thermal ALD growth of ruthenium on the Ru(0001) surface by sequential exposure to Ru(C6H6)(1,3-cyclohexadiene) and N2H4, doses: 10 Pa for 2 s then 100 Pa for 10 s, with 5 s purges, chd: 1,3-cyclohexadiene
functional: a mean-field microkinetic model on optB88-vdW//rev-vdW-DF2 (worse than guessing on published processes)
remark: this model missed its lab check; the model has no sink for the precursor's carbon, so any that stays limits growth; no sign that the precursor is stable; near this end, growth that counts as self-limited may still rise with the dose
highest temperature of the ALD window, scanned from 50 to 400 °C: 400 °C

amorphous InGaZnO4 of low density (5.53 g/cm³), In atom (bonded to 5 O; 3.67 Å from the defect) at interstitial H (charge -1; as H on metal; nearest metals In at 1.9 Å, In at 2.0 Å, In at 3.6 Å, In at 3.7 Å and In at 3.7 Å)
functional: HSE06 on r2SCAN geometries
remark: such values missed their lab check, which had only other elements; a learned potential made the glass; usually not the lowest form at this charge
QCC C_Q for In-115: -147 MHz

CH2* on Si-terminated IrSi(011) (setting with b < a < c)
functional: rev-vdW-DF2
nearest surface Si distance from adsorbate C: 1.84 Å
nearest surface Ir distance from adsorbate C: 2.19 Å
adsorbate C–H bond length: 1.09 Å

interstitial Ru atom in organosilicate glass (SiCOH) with CH3:Si = 1:1, charge -1, Fermi level at mid-gap, mean over cells' lowest sites
functional: r2SCAN+rVV10 on r2SCAN geometries
remark: not checked against measurements; the glass is a bond-switching model
E_sol (ref. bulk Ru): 5.89 eV
E_sol (ref. free Ru atom): -0.78 eV

hydrogen-covered silicon (111) surface, reaction PH3(g) + H* → PH2* + H2(g) (exchange with a surface group; the two bonds swap partners) at a surface Si atom, 1.15 nm² cell
functional: RPBE//r2SCAN+rVV10
remark: not checked against measurements
activation energy from the adsorbed state: 2.21 eV
E_TS − E(separated reactants): 2.32 eV
barrier for the back reaction of the adsorbed products: 2.35 eV
overall activation energy, largest rise from any state to a later one, with desorption included: 2.32 eV

amorphous In-Ga-Zn oxide (In:Ga:Zn = 3:1:2), O atom (bonded to 2 In and 2 Zn at 1.88 to 2.22 Å), defect-free, quenched sample 2
functional: r2SCAN with semicore states
remark: such values missed their lab check; a learned potential made the glass
¹⁷O quadrupolar coupling constant C_Q: -3.24 MHz

self-trapped holes (a peroxide at charge +2) in amorphous In-Zn oxide (In:Zn = 1:1), mean over sites at the top of the valence band
functional: HISS
remark: a learned potential made the glass; not checked against measurements, and a related check on crystals missed
trap depth E_c − E_t (0/2+): 1.61 eV
trap level E_t − E_v (0/2+): 1.24 eV

a-In–Ga–Zn–O with cation ratio In:Ga:Zn = 2:1:1, In atom (with a share of the trapped electrons; neighbours O at 2.09, 2.26 and 2.32 Å; nearest metal Zn at 2.60 Å; 3.84 Å from the defect) at interstitial H (charge -1; as a hydroxyl; nearest metals Ga at 2.4 Å, Zn at 2.5 Å, In at 2.6 Å, Zn at 2.7 Å and Ga at 3.1 Å)
functional: LAK on r2SCAN geometries
remark: such values missed their lab check, which had only other elements; a learned potential made the glass; metals trap two of the electrons, and in HSE06 such forms are almost never as stable as charge +1; includes a lasting rearrangement of the glass
QCC C_Q for In-115: -446 MHz
EFG asymmetry parameter η: 0.16

Cl_Ni defect 4.3 Å beneath the Al-terminated (100) surface of NiAl
functional: BEEF-vdW on rescaled rev-vdW-DF2 geometries
remark: the same calculation in rev-vdW-DF2 missed its lab check on pure metals; the clean slab may be magnetic
substitution energy with Cl referenced to HCl(g) − ½ H2(g) and Ni to ferromagnetic bulk Ni: 4.28 eV

titanium(III) nitride (TiN) (space group No. 225), randomly distributed Cl_N substitutional defects, 12.0 per 100 lattice sites, or 24% of the N sites, atoms at rest, averaged over directions
functional: PBEsol + Kubo-Greenwood
remark: not checked against measurements
ρ_res: 114 uOhm cm
ratio of residual resistivity ρ_0 to defect content: 9.5 μΩ cm per % of sites

indium gallium oxide (amorphous, 1 In per 2 Ga), Ga atom (bonded to 5 O; to 6 O without the defect; 3.96 Å from the defect) at an O vacancy holding one H (charge -1; as H on metal; the missing O was bonded to 2 In and 1 Ga; nearest metals Ga at 1.5 Å, In at 2.0 Å, In at 2.4 Å, Ga at 3.0 Å and Ga at 3.4 Å)
functional: DFT (r2SCAN)
remark: such values missed their lab check; a learned potential made the glass; metals trap two of the electrons, and in HSE06 such forms are almost never as stable as charge +1
⁷¹Ga C_Q: 25.0 MHz
EFG asymmetry parameter η: 0.41

missing O atom with F added, near the boundary of amorphous SiO2 on amorphous InGaZnO4, 2.2 Å into the amorphous InGaZnO4 from interface 1
functional: hybrid DFT (HSE06)
remark: one site in one model; shallow levels aren't counted
stable charge q between the valence and conduction band edges of a-InGaZnO4: 1 e

freestanding HfO2 membrane with (001) faces and 6 cation layers, derived from the tetragonal P42/nmc polymorph, indexed on a 3.6 × 3.6 × 5.2 Å cell, at +3% biaxial strain, bare, held to its symmetry
functional: one-shot HSE06 on r2SCAN+rVV10 orbitals and geometries
remark: not checked against measurements; keeps its phase only while its symmetry is held; the k-mesh can miss a band edge
E_ea relative to the bulk conduction-band edge (mean of both sides): 2.80 eV

α-PbO2-type TiO2 with 2 Mg for Ti and 2 O vacancies in 8 formula units, lowest arrangement found, stress-free, space group P1
functional: r2SCAN+rVV10
remark: not checked against measurements; the α-PbO2-type cell is probably only metastable; the α-PbO2-type cell is partly reconstructed; the α-PbO2-type cell's phonons weren't tested
lattice constant along the shortest axis: 4.837 Å
second-longest lattice constant: 5.065 Å
maximum lattice parameter: 5.076 Å
volume per f.u.: 30.64 Å3
Δr_max from ideal atomic positions: 1.05 Å

an isolated pair of neutral P and Sc atoms, lowest electronic state found, spin-unrestricted
functional: scalar-relativistic LDA
remark: unlike r2SCAN's
net number of unpaired electrons at 0.8 Å: 2
net number of unpaired electrons at 1.2 Å: 0.00
net number of unpaired electrons at 1.3 Å: 0.00

gas-phase oxidative addition Rh(EtCp)(CO) + HCl → RhH(EtCp)Cl(CO)
functional: ωB97X-D3(BJ)
Hirshfeld charge at the Rh center of the product: 0.33 e

zeta-diniobium pentoxide, Nb-site Gd, with the pure elements as reservoirs
functional: rev-vdW-DF2 with HSE06 band edges
remark: the guest's 4f shell is frozen; not checked against measurements
defect formation enthalpy with the Fermi energy at midgap: 1.33 eV
ground-state defect charge for E_F − E_V = E_g/2: -2 e

amorphous SiO2 with 4.1 OH per 100 Å² of surface, chlorotrimethylsilane adsorbed, 1.45 nm² cell, gas at 10 Pa
functional: transition-state theory on HSE06-D3(BJ)//r2SCAN+rVV10
remark: not checked against measurements; one patch of a glass that a learned potential made; the slab has a lower form
lg θ_eq for molecular adsorption at 250 °C, with no reactions considered: -3.5

gaseous GaMe2(nBu), name: butyldimethylgallium
functional: ωB97M-V//ωB97X-D3(BJ)
vertical IP: 8.93 eV

single gas-phase pair of neutral Y and Tl atoms, lowest electronic state found, relative to the separate atoms
functional: scalar-relativistic r2SCAN
remark: not checked against measurements
interatomic potential energy U(r) at r = 0.8 Å: 714.7 eV
interatomic potential energy U(r) at r = 0.9 Å: 439.1 eV
interatomic potential energy U(r) at r = 1 Å: 277.2 eV

amorphous Ga-Zn oxide (Ga:Zn = 1:5), O atom (bonded to 1 Ga and 3 Zn at 1.91 to 2.08 Å), defect-free, quenched sample 1
functional: r2SCAN with semicore states
remark: such values missed their lab check; a learned potential made the glass
¹⁷O quadrupolar coupling constant C_Q: 2.06 MHz

*CH3CH(CH2)NC(CH3)NCH(CH3)CH3 + *O → *CH3CH(CH)NC(CH3)NCH(CH3)CH3 + *OH on Co(0001)
functional: harmonic transition-state theory on optB88-vdW//rev-vdW-DF2
remark: the same calculation in rev-vdW-DF2 missed its lab check on barriers
common logarithm of the rate constant of the forward reaction in s⁻¹ per site, at 200 °C and unit coverages: 1.3
common logarithm of the rate constant of the forward reaction in s⁻¹ per site, at 300 °C and unit coverages: 3.4
common logarithm of the rate constant of the forward reaction in s⁻¹ per site, at 400 °C and unit coverages: 4.9
log10 of the site-normalized backward rate constant in s⁻¹ at unit coverages, 300 °C: 4.4

gaseous Mg(NH2)(NEt2), name: amido(diethylamido)magnesium
functional: binary-encounter-Bethe (BEB) theory on Hartree-Fock orbitals with an ωB97M-V threshold
remark: not checked against measurements
50 eV total electron ionisation (EI) cross-section: 17.7 Å²
70 eV total electron ionisation (EI) cross-section: 18.6 Å²
100 eV total electron ionisation (EI) cross-section: 18.0 Å²
200 eV total electron ionisation (EI) cross-section: 14.2 Å²
500 eV total electron ionisation (EI) cross-section: 8.26 Å²
1000 eV total electron ionisation (EI) cross-section: 4.98 Å²

gas-phase dissociative ionization e⁻ + BCl2(Me-amd) → BCl2⁺ + Me-amd + 2 e⁻, Me-amd: N,N'-dimethylacetamidinato
functional: B2GP-PLYP-D3(BJ)//ωB97X-D3(BJ)
remark: not checked against measurements
thermodynamic threshold (T = 0 K): 12.71 eV

gaseous MoH(CO), name: carbonylhydridomolybdenum
functional: r2SCAN-D4//ωB97X-D3(BJ)
remark: the doublet is spin-contaminated, so the true gap may differ much
ΔE_el(S = 5/2 → S = 1/2): 0.50 eV

hydroxylated bixbyite In2O3(111), with 3.4 bridging OH per nm², reaction O-ZnEt* + H2O → O-Zn(OH)* + C2H6 (co-reactant's ligand exchange; following O-H* + ZnEt2 → O-ZnEt* + C2H6; the grafted Zn is bonded to one O and one OH of the surface), 1.78 nm² cell
functional: transition-state theory on RPBE//r2SCAN+rVV10
remark: r2SCAN+rVV10 missed its lab check on barriers
log10(rate/s⁻¹) per free site from the gas at 1 Torr, 100 °C: -13.2
log10(rate/s⁻¹) per free site from the gas at 1 Torr, 200 °C: -10.1
log10(rate/s⁻¹) per free site from the gas at 1 Torr, 300 °C: -8.0
log10(rate/s⁻¹) per free site from the gas at 1 Torr, 400 °C: -6.6
log10 k (s⁻¹) for barrier crossing from the adsorbed state, 100 °C: -7.1
log10 k (s⁻¹) for barrier crossing from the adsorbed state, 200 °C: -2.9

an isolated pair of neutral Br atoms, lowest electronic state found, classical scattering by the repulsive part of the potential, by centre-of-mass energy
functional: scalar-relativistic MP2
remark: not checked against measurements
momentum-transfer cross section at 100 eV: 4.47 Å²
momentum-transfer cross section at 300 eV: 2.73 Å²
momentum-transfer cross section at 1000 eV: 1.45 Å²

bare W(110), reaction [CH2O]* + Mo(cht)(CO)3 → [CH2O]Mo(cht)(CO)2* + CO (Mo(cht)(CO)3 = tricarbonyl(cycloheptatriene)molybdenum) at a full inhibitor layer of trimethoxy(propyl)silane (bound by Si(nPr)(OMe)3 → SiC5H13O2* + CH2O* + ½ H2; 2.0 per nm²), 1.48 nm² cell
functional: r2SCAN+rVV10
remark: not checked against measurements
E(adsorbed products) − E(separated reactants): 1.17 eV

O2* on CH2CHCH2-precovered Rh(111), 2.0 CH2CHCH2 nm⁻², 1.01 nm² cell
functional: rev-vdW-DF2
remark: this method missed its lab check on clean surfaces
E_ads (negative if bound): -1.85 eV

Zr6PtSb2 (space group No. 189)
functional: DFT (r2SCAN)
a-axis length: 7.847 Å
length of lattice vector c: 3.715 Å

L12 scandium trialuminide, Sc-site Si
functional: DFT (PBEsol)
remark: not checked against measurements
hydrostatic strain-induced shift in formation energy at ΔV/V = -1.5%: -8 meV
hydrostatic strain-induced shift in formation energy at ΔV/V = +1.5%: 6 meV
change in defect formation energy at -2% biaxial strain in the (001) plane: -38 meV
change in defect formation energy at +2% biaxial strain in the (001) plane: -8 meV
ΔE_f at -1% strain under uniaxial stress along [100]: -6 meV
ΔE_f at +1% strain under uniaxial stress along [100]: -2 meV

single magnesium adatom on suspended monolayer MoSe2 (1H polytype) without defects
functional: HSE06+rVV10 on r2SCAN+rVV10 geometries
remark: the same calculation in r2SCAN+rVV10 missed its lab check; the saddle is unconfirmed
energy of the transition state for crossing the sheet, with the free atom as zero: 2.52 eV